crystal; symmetry; system; method; remark; result; measured
Ag2GeTe3; Imm2; -; optB88-vdW; -; N(E) within ~0.2 eV of E_F 0.214 states/eV per atom; -
arsenic trioxide; C2; 2D sheet, N = 2 layers; HSE06+D3; -; ionization energy 6.65 eV; -
Ir-Ga-Al compound Ir3Ga2Al; P4/mmm; Si replacing Ga (Si_Ga), 1-in-8 replacement; DFT-HSE06; doubtful: the average over energy may be far from the value at the Fermi level itself, and can even change the other way; N(E) within ~0.4 eV of E_F 0.213 states/eV per atom; -
yttrium indium carbide (Y6In2C); Fm-3m; Si replacing C (Si_C), 1-in-4 replacement; DFT-r2SCAN; -; "a-axis length 9.910 Å; average distance from the dopant site to its 6 nearest neighbors 2.619 Å; relative change in mean atomic volume 3.089 %"; -
Mo2CoNiSi2; R3m; Sb substituting for Si (4-fold site), 1 in 8; DFT (LDA); doubtful: it includes the strain energy of another functional's geometry; substitution energy E_sub 0.99 eV; -
barium thorium silver selenide (Ba2ThAg2Se5); C2/m; -; MS1; doubtful: it includes the strain energy of another functional's geometry; formation energy -1.49 eV per atom; -
Ta-Pd-Al compound Ta2PdAl3; P6_3/mmc; (10-10)-oriented surface, film thickness 4.5 Å; r²SCAN+SOC; -; calculated band gap 0.00 eV; -
Ta-Ru-Co compound Ta2Ru3Co3; P4mm; -; DFT-HSE06; -; N(E) within ~0.4 eV of E_F 0.613 states/eV per atom; -
Ga2Ge3N8Zn3; Cmm2; Pb replacing Ga (Pb_Ga) (site 1 of 2), 1-in-4 replacement; SG4; doubtful: it includes the strain energy of another functional's geometry; substitution energy E_sub 3.52 eV; -
Mg-Y-Cu compound MgYCu; Pbcm; Al replacing Mg (Al_Mg), 1-in-8 replacement; r²SCAN+SOC; -; substitution energy E_sub -0.73 eV; -
Ta-Mn-Ru compound Ta2MnRu3; P4/mmm; -; PBEsol+SOC; -; calculated band gap 0.00 eV; -
rock-salt hafnium nitride; -; -; DFT-PBEsol; -; a-axis length 4.490 Å; a = 4.518 Å (fcc)
ordered RuGe0.5Sn0.5; P4/mmm; neutral Sn-on-Ge antisite defect (Sn_Ge), 32-atom cell, μ_i = μ_i(pure element); DFT-HSE06; doubtful: it includes the strain energy of another functional's geometry; E_f 0.43 eV; -
CLiO2; P2_1/c; B replacing C (B_C), 1-in-8 replacement; DD-RSH-CAM; doubtful; calculated maximum gap around the Fermi energy 5.675 eV; -
Pt5Al; P-62m; (10-10) surface, 4.1 Å film; r²SCAN+SOC; doubtful: it includes the strain energy of another functional's geometry; surface energy γ 2.11 J/m^2; -
Ca-Pd-Zn-Al compound Ca2PdZn3Al4; P-4m2; neutral Al vacancy (V_Al) (site 1 of 3), 30-atom supercell; DFT-r2SCAN; -; "average outward displacement of the defect's nearest neighbors -0.019 Å; maximum host-atom displacement Δr_max 0.085 Å"; -
CoPtGe2; P21/m; neutral Co-on-Pt antisite, 32-atom cell, from the pure elements; DFT-PBEsol; -; E_f 0.76 eV; -
SrPd2ZnGa; I-4m2; neutral Pd vacancy, 25-atom cell; WC; -; N(E) within ~0.4 eV of E_F 0.453 states/eV per atom; -
CaMnF6; C2/m; (010) surface, 8.6 Å film; DFT-HSE06; -; "average distance from each atom to its closest neighbor 1.849 Å; slab thickness between the outermost nuclei 8.243 Å; minimum distance between any two atoms 1.731 Å"; -
barium titanate; Pm; neutral Ba vacancy (V_Ba), 30-atom cell, μ_i = μ_i(pure element); DFT (LDA); doubtful: it includes the strain energy of another functional's geometry; E_f 9.89 eV; -
ordered Al0.5Ga0.5P0.25As0.5Sb0.25; P1; -; PBE0; -; calculated band gap 2.20 eV; -
silver copper antimonide (AgCuSb); P4/nmm; (001)-oriented surface, film thickness 12.6 Å; HISS; -; calculated band gap 0.00 eV; -
CrB; -; (100) film, about 9 Å thick, with W for the outermost Cr; DFT-PBEsol; -; work function φ 5.02 eV; -
HLuTe (11-20); P-6m2; film thickness 5.8 Å; r²SCAN+D3(BJ)-ATM+SOC; -; ionization energy 4.61 eV; -
rubidium triiodide; Pnma; Na replacing Rb (Na_Rb), 1-in-8 replacement; DD-r²SCANH; -; "calculated maximum gap around the Fermi energy 3.416 eV; calculated highest occupied to lowest unoccupied eigenvalue gap 3.416 eV"; -
CN3Nb3Ti (11-20); R3m; film thickness 4.6 Å; DFT-r2SCAN; -; N(E) within ~0.2 eV of E_F 0.568 states/eV per atom; -
Ru6CoRhAl8; Cmmm; -; PET-OMat-S (machine-learned potential); -; "G_Hill 101.9 GPa; Hill-averaged Young's modulus 259.7 GPa; highest phonon frequency at q = 0 for the cell used in the calculation 355.3 cm⁻¹; energy relative to the composition-weighted average of Ru3CoAl4 and Ru3RhAl4 in their I4/mmm forms 0.952 meV/atom; Hill-averaged Poisson ratio 0.274; polycrystalline longitudinal elastic wave velocity v_l 6.536 km s⁻¹"; -
L12 Ni3Sn; Pm-3m; Ge substituting for Ni, 1 in 24; DFT-PBEsol; -; N(E) within ~0.4 eV of E_F 0.587 states/eV per atom; -
calcium zinc selenide (CaZnSe2); Cmmm; -; DFT-PBEsol; -; "direction-averaged hole mass m_h (harmonic mean) 0.946 m0; highest phonon frequency at q = 0 for the cell used in the calculation 246.8 cm⁻¹"; -
Sr-Co-Ga compound SrCo2Ga9; P6/mmm; -; DFT-HSE06; doubtful; N(E) within ~0.4 eV of E_F 0.154 states/eV per atom; -
yttrium lutetium tantalum oxide (YLu2TaO7); Cmcm; Hf replacing Lu (Hf_Lu), 1-in-8 replacement; r²SCAN+D3(BJ)-ATM; -; "total spin magnetic moment of the cell 1 Bohr magnetons; maximum local spin moment 0.154 Bohr magnetons"; -
zirconium tin sulfide (ZrSnS4); C2/m; 2D sheet, 1L; HSE06+D3(BJ); -; calculated band gap 2.18 eV; -